Calculated properties

When Ag on Si's site in zinc-blende SiGe (F-43m) (an ordered alloy, charge +1, spin 1, about Cs symmetry, nucleus: Si with 4 Ge at 2.40 Å, 10.05 Å from the atom with the most spin, mean of 2 alike) is calculated with DD-PBE0 on HSE06 geometries, the N↑ − N↓ in the atom's Voronoi cell is 0.017 electrons.
We ran HSE06 hybrid DFT on interstitial Pt in Si2N2O (Cmc21) (in the lowest form on its migration path) (remark: a rival form or path lies close; not checked against measurements) and found that its defect relaxation volume for q = 0 is 5.0 Å^3.
When Ru on Zn's site in MgZn3Se4 (P-43m) (an ordered alloy, in the growth that favours it most, with chemical potentials relative to the elements of 0 eV for Ru and -0.92 eV for Zn) is calculated with r2SCAN with HSE06 band edges (remark: an unsure finite-size correction; not checked against measurements), the charge-state +3 formation energy (E_F at the VB maximum) is 1.31 eV.
We ran HISS on a F atom occupying an O lattice site in wurtzite beryllia (P6₃mc) (total magnetization (μB): 1 for q = 0, 0 for q = -1) (remark: one charge is never the lowest (negative U); such barriers missed their lab check, and real ones can be far lower) and found that its height of the crossing point above the initial-state minimum in the configuration coordinate diagram, electron capture at q = 0 is 0.03 eV and its electron capture barrier from Marcus theory (initial charge state 0) is 0.00 eV.
When a N atom occupying a C lattice site next to a vacancy on the Si sublattice in 3C-carborundum (3C polytype, charge -1, spin 1, about C3v symmetry, nucleus: Si with 4 C at 1.83 to 1.91 Å, 1.83 Å from the atom with the most spin, mean of 6 alike) is calculated with r2SCAN on HSE06 geometries (remark: the isotropic part lacks core polarization), the isotropic hyperfine constant a(²⁹Si) is 10.7 MHz and the ²⁹Si anisotropic HFCC A_aniso (A∥ = A_iso + 2A_aniso) is -0.43 MHz.
We ran r2SCAN-D4/SMD//B3LYP-D4 on the Al-O bond-breaking reaction in wet etching of Al silicate by aqueous HBr (cluster model Al(OH)₂(H₂O)-OSi(OH)₃) (3 additional explicit water molecules, 1 M preassociated etchant, incoming ligand binds to the metal first) (remark: this method missed its lab check; includes the metal's uptake of water; the metal may hold too few waters; forms with a further bridge, which can be much lower, were left out) and found that its Gibbs free energy of the reactant complex relative to the separated reactants at 25 °C is -36.2 kJ mol⁻¹.
When the gas-phase dissociative electron attachment e⁻ + CuF(hfac) → Cu(hfac)⁻ + F (hfac: hexafluoroacetylacetonato) is calculated with ωB97M-V//ωB97X-D3(BJ) (remark: not checked against measurements), the reaction threshold energy from thermochemistry at 0 K is 2.14 eV.
We ran r2SCAN meta-GGA on vacancy-mediated migration of Y in ruthenium monosilicide (Pm-3m) (on the Ru sublattice, in a pair with one Ru vacancy) and found that its Bader charge on Y at the saddle point is 1.47 e, its Y magnetic moment at the saddle point is 0 Bohr magnetons, its saddle-point relaxation volume is 19.1 Å^3, its shortest Y-Si interatomic distance at the saddle point is 2.70 Å and its shortest Y-Ru interatomic distance at the saddle point is 2.78 Å.
When gaseous BH2(SiMe3) (name: (trimethylsilyl)borane) is calculated with binary-encounter-Bethe (BEB) theory on Hartree-Fock orbitals with an ωB97M-V threshold (remark: this method missed its lab check), the maximum total EI cross section is 14.9 Å².
When a Sc atom occupying an Al lattice site next to a vacancy on the N sublattice in aluminium nitride (charge -2, spin 1/2, about C1 symmetry, nucleus: N with 4 Al at 1.86 to 1.97 Å, 3.53 Å from the atom with the most spin) is calculated with HSE06 hybrid DFT, the a_iso(¹⁴N) is 26.3 MHz, the ¹⁴N dipolar HFCC A_dip (A∥ = A_iso + 2A_dip) is 2.26 MHz, the N↑ − N↓ in the atom's Voronoi cell is 0.058 electrons, the atomic s spin population ρ_s (PAW sphere) is 0.009 electrons and the PAW-sphere p spin population of the atom is 0.029 electrons.
We ran r2SCAN with HSE06 band edges on Li on Dy's site in Dy2O3 (Ia-3) (on the 8a site with 6 O neighbours at a mean 2.28 Å) (remark: the host's gap may be too narrow; the carriers probably lie mostly on the host's atoms; 4f levels left out) and found that its (+2/+1) level relative to the valence band maximum is 0.93 eV and its (+2/+1) level's depth below the conduction band minimum is 4.53 eV.
We ran r2SCAN+rVV10 on t-phase HfO₂ (space group P42/nmc) with 12.5 cation% Ce (epitaxially strained to the (001) plane of the polar phase at -2% biaxial strain, in its own lowest-energy orientation, single Hf₂₈Ce₄O₆₄ SQS) (remark: the tetragonal cell is distorted, and is tetragonal only on average) and found that its average Bader charge of Ce is 2.41 e, its average Bader charge of Hf is 2.73 e and its average Bader charge of O is -1.34 e.
We ran r2SCAN meta-GGA on an In atom (bonded to 7 O; 3.79 Å from the defect) at an O vacancy holding one H (charge +1; as H on metal; the missing O was bonded to 1 Ga and 3 Zn; nearest metals Zn at 2.0 Å, Zn at 2.2 Å, Ga at 2.3 Å, Zn at 2.7 Å and Zn at 3.3 Å) in amorphous oxide with a metal composition of In:Ga:Zn = 2:1:2 (remark: such values missed their lab check, which had only other elements; a learned potential made the glass) and found that its ¹¹⁵In NQCC (C_Q) is -86 MHz and its asymmetry parameter η of the electric field gradient tensor is 0.54.
We ran transition-state theory on RPBE//r2SCAN+rVV10 on the reaction F* + H* → HF(g) (recombinative desorption) at two bonded surface atoms (Ge-F and Ge-H) on otherwise H-terminated Ge(110) (1.36 nm² simulation cell) (remark: r2SCAN+rVV10 missed its lab check on barriers) and found that its base-10 logarithm of the barrier-crossing rate constant in s⁻¹ at 300 °C is -3.7, its base-10 logarithm of the barrier-crossing rate constant in s⁻¹ at 400 °C is -1.2 and its base-10 logarithm of the barrier-crossing rate constant in s⁻¹ at 500 °C is 0.7.
When an Al atom occupying a Si lattice site next to a vacancy on the N sublattice in β-trisilicon tetranitride (charge -1, Cs symmetry, local vibrational mode: the 2nd highest of 2, mostly of atoms other than the defect's Al, in a phonon gap) is calculated with r2SCAN meta-GGA, the proportion of the vibrational mode's kinetic energy carried by an N neighbour 1.88 Å away from the Al of the defect (greater share of 2 such neighbours) is 0.45, the fraction of the mode's kinetic energy on a nearby Si atom (largest contribution among 3 such atoms) is 0.10, the mode kinetic energy fraction on N at 1.88 Å from the defect Al atom (lower value of 2 such neighbors) is 0.09, the modal KE fraction (nearby Si, 2nd highest value of 3) is 0.08, the kinetic energy distribution (KED) fraction for the Al atom in the defect is 0.04 and the fractional contribution to the kinetic energy of the mode from one nitrogen atom located 1.90 Å from the defect aluminum is 0.03.
We ran rev-vdW-DF2 on the reaction SiH3Cl* → SiH2Cl* + H* on Si-terminated IrSi(011) (axes b < a < c) precovered with 19.1 Ir per nm² (1.57 nm² cell) (remark: this method missed its lab check on clean surfaces' barriers; the saddle is mainly another motion than the bond's breaking) and found that its saddle-point energy with respect to the gaseous reactant is -0.50 eV.
We ran PBEsol ΔSCF on r2SCAN+rVV10 geometries on an S atom (bonded to H and C, and to Zr of the surface; donating an H bond to O) of intact adsorbed BuSH on clean monoclinic ZrO₂(-111) slab (coverage = 0.75/nm2) (remark: not checked against measurements; at best metastable, as a reacted form is lower) and found that its core-level S 2p3/2 binding-energy shift (relative to S bonded to H and C in gaseous BuSH) is -0.76 eV.
We ran RPBE ΔSCF on r2SCAN+rVV10 geometries on a C atom (bonded to H and 2 C, and to Mo of the surface; one of 2 alike) of intact adsorbed MgCp2 on bare Mo(110) slab (coverage = 0.89/nm2) (remark: not checked against measurements; partly dissociated, with a bond stretched by over 18%) and found that its core-level C 1s binding-energy shift (relative to C bonded to H, 2 C and Mg in gaseous MgCp2, after adding the adsorbate-free surface's work function) is -1.37 eV.
When an isolated system of one neutral technetium atom and one neutral lead atom (lowest-energy electronic solution found, head-on encounter, energy as E_CM) is calculated with scalar-relativistic CCSD(T) (remark: not checked against measurements; lacks spin-orbit coupling, which matters here), the apsis of the collision at 10 eV is 1.792 Å and the apsis of the collision at 100 eV is 1.260 Å.
We ran transition-state theory with Eckart tunneling on r2SCAN-D4//ωB97X-D3(BJ) on the gas-phase protolysis MoO2(acac)2 + CH3OH → MoO2(CH3O)(acac) + Hacac (Hacac: acetylacetone (enol), acac: acetylacetonate) (remark: the same calculation in ωB97M-V missed its lab check on rates; overstated, as the saddle lies below the reactants) and found that its log₁₀[k_∞(100 °C)/(cm³ molec⁻¹ s⁻¹)] is -12.1, its log₁₀[k_∞(200 °C)/(cm³ molec⁻¹ s⁻¹)] is -12.7, its log₁₀[k_∞(300 °C)/(cm³ molec⁻¹ s⁻¹)] is -13.0 and its log₁₀[k_∞(400 °C)/(cm³ molec⁻¹ s⁻¹)] is -13.3.
We ran HSE06 ΔSCF on an In atom (bonded to 4 O at 2.08 to 2.29 Å and 1 In at 3.00 Å; 2.0 Å from the defect's centre; 6.0 Å into the amorphous InGaZnO4 from the other interface) at an O vacancy (charge 0; 6.4 Å into the amorphous InGaZnO4 from the interface) in a stack of a-Al₂O₃/a-InGaZnO₄ stack (remark: atoms' shifts narrowly missed their lab check; one small model of the interface) and found that its In 3d chemical shift relative to the same atom in the absence of the defect is -0.39 eV.
When the ligand transfer F* + HI → I* + HF, which hands I to a top In atom (originally bonded to 3 O and 3 F) on fluorinated (111)-oriented slab of bixbyite In₂O₃ with 3.4 × 10¹⁴ fluorine atoms per cm² (in-plane supercell area: 1.78 nm2) is calculated with transition-state theory on ωB97M-V//r2SCAN+rVV10 (remark: r2SCAN+rVV10 missed its lab check on barriers; the reagent may bind far more strongly at the surface's O), the log10 k_ads→TS (s⁻¹) at 150 °C, adsorbed state as reactant is 4.1, the log10 k_ads→TS (s⁻¹) at 250 °C, adsorbed state as reactant is 5.6 and the log10 k_ads→TS (s⁻¹) at 350 °C, adsorbed state as reactant is 6.6.
We ran DD-RSH-CAM on Zn at an interstitial site in ordered AlSb₀.₇₅As₀.₂₅ (P-43m) (chemically ordered alloy) (remark: a further charge may be stable; a lower state may be missing; this method missed its lab check) and found that its lowest value of q among the stable charge states is 0.00 e.
When atomic Si on the Al-terminated γ-TiAl(110) surface (indices of the four-atom cell, 1.5 Si atoms/nm², most stable site) is calculated with BEEF-vdW on rescaled rev-vdW-DF2 geometries (remark: the same calculation in rev-vdW-DF2 missed its lab check on pure metals; metastable, as a structure with a displaced host atom lies lower), the adsorption energy of Si w.r.t. the bulk Si chemical potential, negative if exothermic is 0.08 eV.
When Os on Mg's site in MgO (Fm-3m) (charge +2, spin 1, about D4h symmetry, nucleus: O with 1 Os at 1.98 Å and 5 Mg at 2.17 to 2.30 Å, 1.98 Å from the atom with the most spin, mean of 2 alike) is calculated with HSE06 hybrid DFT, the ¹⁷O A-tensor eigenvalue of smallest magnitude is 7.87 MHz, the principal component of A(¹⁷O) with the second-largest magnitude is -11.2 MHz, the oxygen-17 hyperfine interaction tensor eigenvalue farthest from zero is -11.2 MHz and the core contribution to the ¹⁷O Fermi contact term is 8.54 MHz.
When B1-phase ZnO with Zr occupying 2.08% of the cation sites and 2.08% of the cation sites vacant for charge compensation (zero pressure, one Zn₄₆ZrO₄₈ SQS) is calculated with DFT-LDA (remark: the same calculation in r2SCAN+rVV10 missed its lab check), the total energy difference with respect to the wurtzite phase is 171.7 meV per formula unit.
We ran DFT (PBEsol) on non-polar orthorhombic (Pbcn) Hf0.5Zr0.5O2 with Al on 12.5% of the cation sites and Mo on 6.25% of the cation sites (stress-free, one quasi-random Hf13Zr13Al4Mo2O64 cell) (remark: not checked against measurements) and found that its smallest of the three pseudocubic lattice parameters is 4.880 Å, its intermediate pseudocubic lattice constant is 5.120 Å and its maximum pseudocubic lattice parameter is 5.621 Å.
When a Be atom occupying an In lattice site next to a vacancy on the P sublattice in indium(III) phosphide (charge +2, atom: In with 3 P at 2.49 to 2.50 Å, 3.1 Å from the defect) is calculated with HSE06 ΔSCF on r2SCAN geometries (remark: such values missed their lab check, which had only other elements; one k-point can split like atoms by about 0.3 eV), the binding-energy shift of the In 3d photoemission peak from its position in the defect-free material is 1.11 eV.
When a Ge dangling bond (backed by two Ge and one Si) with added Cl near the interface of SiO2 on relaxed Si0.25Ge0.75(001) (0.5 Å into the Si0.25Ge0.75 from interface 2) is calculated with HISS (remark: one site in one model; shallow levels aren't counted; a lower structure may be missing), the lowest-energy charge state over the entire Si₀.₂₅Ge₀.₇₅ bandgap is 0.00 e.
We ran HISS on a Si dangling bond (backed by three Si) with added F near the interface of HfO2/SiO2 on Si(001) (interface 1 (SiO₂ on the upper Si(001) face), 0.6 Å into the Si) (remark: one site in one model; the site was built around H, so may be tight; a lower structure may be missing; not checked against measurements) and found that its F binding energy at fixed charge state q = 0 (free-atom reference, positive = bound) is 5.76 eV, its binding energy referenced to a single F atom in vacuum (p-type limit with E_F at the Si VBM, positive for exothermic binding) is 5.70 eV, its fluorine binding energy referenced to the free atom for a Fermi level in the middle of the silicon band gap (positive when bound) is 5.76 eV and its energy required to remove F as a free atom with E_F at the bottom of the Si conduction band is 5.51 eV.
When a substrate-free ZrO₂ film 6 cation layers thick, cut parallel to the (101) plane of the tetragonal P42/nmc crystal (indices referred to a 3.6 × 3.6 × 5.2 Å cell, clean surfaces, 1 Ba substituting for Zr and 1 O vacancy per 45 Å² surface cell, dopants in the top cation layer) is calculated with r2SCAN+rVV10 (remark: this method missed its lab check; includes the doped film's leaving its phase with the dopants in the middle), the ΔE_seg(Ba) relative to the central layer, negative favors segregation is -2.509 eV per Ba.
We ran ωB97M-V/SMD//B3LYP-D4 on the wet-etch step in which H₃PO₄ in water breaks the Sc-O bond of the Sc₂O₃ cluster model Sc(OH)₂(H₂O)-OSc(OH)₂(H₂O) (microsolvated by 3 extra waters, 1 mol/L etchant, metal binds the entering ligand first) (remark: this method missed its lab check; the change with temperature is unreliable; the metal has fewer neighbors than in many solids, so may react far more easily than its film; the metal may hold too few waters; ωB97M-V's barriers on metals are below measured ones; forms with a further bridge, which can be much lower, were left out) and found that its ΔG‡(80 °C, largest rise from reactants or any earlier minimum, incl. off-path) is 47.4 kJ mol⁻¹, its log10 of the pseudo-first-order Eyring rate constant per bond in s⁻¹ at 80 °C and 1 mol/L etchant is 5.9, its ΔG‡(160 °C, largest rise from reactants or any earlier minimum, incl. off-path) is 47.8 kJ mol⁻¹ and its log10 of the pseudo-first-order Eyring rate constant per bond in s⁻¹ at 160 °C and 1 mol/L etchant is 7.2.